Computed values

Crystal & Symmetry & Case & Method & Remark & Result \\
\hline
trigonal YbMg2Sb2 & P-3m1, no. 164 & +1.5% biaxial strain in the (0001) plane & PET-OMat-S (machine-learned potential) & doubtful: it relaxed to a cell whose proportions differ from the given one's by over 8% & energy difference ΔE with respect to the unstrained lattice 3.488 meV per atom; mean biaxial stress (tension positive) 1.348 GPa \\
hexagonal TiMoN2 & P-6m2, no. 187 & -2.4% uniaxial strain along [1-100] & PET-OMat-S (machine-learned potential) & - & energy difference ΔE with respect to the unstrained lattice 7.791 meV per atom; stress along the uniaxial loading direction (positive for tension) -10.67 GPa \\
cubic HfNiGe & F-43m, no. 216 & +2% biaxial strain in the (001) plane & GGA-PBE & - & energy difference ΔE with respect to the unstrained lattice 10.68 meV per atom; mean biaxial stress (tension positive) 5.046 GPa \\
tetragonal Al2PAs & P-4m2, no. 115 & +1% uniaxial strain along [110] & MACE-MPA-0 (machine-learned potential) & - & energy difference ΔE with respect to the unstrained lattice 0.484 meV per atom; stress along the uniaxial loading direction (positive for tension) 0.715 GPa \\
monoclinic MoCrSi2 & P21, no. 4 & -2.4% biaxial strain in the (001) plane & MACE-MPA-0 (machine-learned potential) & - & energy difference ΔE with respect to the unstrained lattice 18.29 meV per atom; mean biaxial stress (tension positive) -8.971 GPa \\
tetragonal Mg2TlInH6 & P4/mmm, no. 123 & +1.2% biaxial strain in the (100) plane & PET-OMat-S (machine-learned potential) & - & energy difference ΔE with respect to the unstrained lattice 0.847 meV per atom; mean biaxial stress (tension positive) 0.819 GPa \\
tetragonal Pd3Ni4Ge4Si & I4mm, no. 107 & +1% biaxial strain in the (001) plane & PET-OMat-S (machine-learned potential) & - & energy difference ΔE with respect to the unstrained lattice 1.582 meV per atom; mean biaxial stress (tension positive) 1.773 GPa \\
tetragonal SiGe & I-4m2, no. 119 & +3% uniaxial strain along [110], other dimensions held & r²SCAN & - & energy difference ΔE with respect to the unstrained lattice 8.760 meV per atom; stress along the uniaxial loading direction (positive for tension) 4.271 GPa \\
orthorhombic ZrSi2O6 & C222, no. 21 & -3% uniaxial strain along [010] & PET-OMat-S (machine-learned potential) & - & energy difference ΔE with respect to the unstrained lattice 3.270 meV per atom; stress along the uniaxial loading direction (positive for tension) -1.913 GPa \\
AlGaAsP & Pmm2 & +1.2% biaxial strain in the (010) plane & PET-OMAD-S (machine-learned potential) & - & energy difference ΔE with respect to the unstrained lattice 2.768 meV per atom; mean biaxial stress (tension positive) 1.734 GPa \\
trigonal HfZrNbN3 & P3m1, no. 156 & +2.4% biaxial strain in the (10-10) plane & PET-MAD-S 1.6 (machine-learned potential) & - & energy difference ΔE with respect to the unstrained lattice 14.79 meV per atom; mean biaxial stress (tension positive) 8.370 GPa \\
CdInTeSe & P4/mmm & +4.5% uniaxial strain along [110] & CHGNet 0.3.0 (machine-learned potential) & - & energy difference ΔE with respect to the unstrained lattice -2.474 meV per atom; stress along the uniaxial loading direction (positive for tension) -0.264 GPa \\
orthorhombic HgZn3S2Se2 & Amm2, no. 38 & +1% biaxial strain in the (010) plane & MACE-MPA-0+D3(BJ) (machine-learned potential) & - & energy difference ΔE with respect to the unstrained lattice 1.523 meV per atom; mean biaxial stress (tension positive) 1.071 GPa \\
orthorhombic tridymite (SiO2) & C2221, no. 20 & +2% biaxial strain in the (001) plane & GGA-PBE & - & energy difference ΔE with respect to the unstrained lattice 2.567 meV per atom; mean biaxial stress (tension positive) 1.275 GPa \\
sinoite (Si2N2O) & - & +2% biaxial strain in the (100) plane, other dimensions held & MACE-MPA-0 (machine-learned potential) & - & energy difference ΔE with respect to the unstrained lattice 9.466 meV per atom; mean biaxial stress (tension positive) 6.223 GPa \\
orthorhombic LuSc2N3 & Immm, no. 71 & +2.4% uniaxial strain along [001], other dimensions held & WC & - & energy difference ΔE with respect to the unstrained lattice 8.492 meV per atom; stress along the uniaxial loading direction (positive for tension) 9.295 GPa \\
B27 FeB & - & -2.25% biaxial strain in the (001) plane & GGA-PBE & doubtful & energy difference ΔE with respect to the unstrained lattice 13.55 meV per atom \\
trigonal NbSi5C6 & P3m1, no. 156 & +0.8% biaxial strain in the (0001) plane & PET-OMat-S (machine-learned potential) & - & energy difference ΔE with respect to the unstrained lattice 1.921 meV per atom; mean biaxial stress (tension positive) 3.413 GPa \\
BiSb3Se2Te4 & R3m & -3% biaxial strain in the (0001) plane & DFT-LDA & - & energy difference ΔE with respect to the unstrained lattice 14.73 meV per atom; mean biaxial stress (tension positive) -2.697 GPa \\
hexagonal MnBi & P63/mmc, no. 194 & +2.4% biaxial strain in the (0001) plane & SevenNet-l3i5 (machine-learned potential) & - & energy difference ΔE with respect to the unstrained lattice 6.194 meV per atom; mean biaxial stress (tension positive) 1.750 GPa \\
2H-GaAs & - & +3% biaxial strain in the (0001) plane, other dimensions held & Tersoff (force field) & - & energy difference ΔE with respect to the unstrained lattice 20.35 meV per atom; mean biaxial stress (tension positive) 4.503 GPa \\
tetragonal Cu15Al4 & P4/mmm, no. 123 & -2% biaxial strain in the (001) plane & PET-MAD-S 1.6 (machine-learned potential) & - & energy difference ΔE with respect to the unstrained lattice 3.922 meV per atom; mean biaxial stress (tension positive) -2.616 GPa \\
rhombohedral BaPbOS & R3m, no. 160 & +2% uniaxial strain along [0001], other dimensions held & RPBE & - & energy difference ΔE with respect to the unstrained lattice 2.055 meV per atom; stress along the uniaxial loading direction (positive for tension) 1.212 GPa \\
MgZnSeTe & Pmm2 & +0.5% biaxial strain in the (001) plane & PET-OMat-S (machine-learned potential) & - & energy difference ΔE with respect to the unstrained lattice 0.235 meV per atom; mean biaxial stress (tension positive) 0.262 GPa \\
cubic Li2O & Fm-3m, no. 225 & +1.2% biaxial strain in the (001) plane & rigid-ion Morse (force field) & - & energy difference ΔE with respect to the unstrained lattice 1.233 meV per atom; mean biaxial stress (tension positive) 1.985 GPa \\
W2MoS5Se & - & 2D sheet, +1% uniaxial strain along a shortest lattice vector & GGA-PBEsol & - & energy difference ΔE with respect to the unstrained lattice 1.173 meV per atom; uniaxial membrane stress (negative in compression) 1.348 N/m \\
kyanite (Al2SiO5) & - & +3% uniaxial strain along [001] & rigid-ion Morse (force field) & - & energy difference ΔE with respect to the unstrained lattice 6.345 meV per atom; stress along the uniaxial loading direction (positive for tension) 7.364 GPa \\
tetragonal Fe2Co3Ni3 & P4mm, no. 99 & -2.25% uniaxial strain along [110] & MEAM (force field) & - & energy difference ΔE with respect to the unstrained lattice 5.057 meV per atom; stress along the uniaxial loading direction (positive for tension) -6.615 GPa \\
monoclinic SnCSi2O8 & C2, no. 5 & -2.25% biaxial strain in the (001) plane, other dimensions held & PBEsol0 & doubtful: it includes the strain energy of another functional's geometry & energy difference ΔE with respect to the unstrained lattice -4.527 meV per atom \\
14H-SiC & - & +0.5% biaxial strain in the (10-10) plane & CHGNet 0.3.0 (machine-learned potential) & - & energy difference ΔE with respect to the unstrained lattice 0.393 meV per atom; mean biaxial stress (tension positive) 1.251 GPa \\
PbSiO3 & Pm-3m & +6.75% shear strain between [001] and [110] & DFT-LDA & - & energy difference ΔE with respect to the unstrained lattice 31.44 meV per atom; stress in shear 15.09 GPa \\
Mg2CdIn2SiO8 & Cm & -1.6% biaxial strain in the (001) plane & GGA-PBE & - & energy difference ΔE with respect to the unstrained lattice 4.166 meV per atom; mean biaxial stress (tension positive) -3.297 GPa \\